Computed values

When Be3 Mn1 Se4 [P-43m, No. 215] is calculated with r2SCAN (remark: not the ground state), the cell volume per atom is 19.2 Å^3/atom.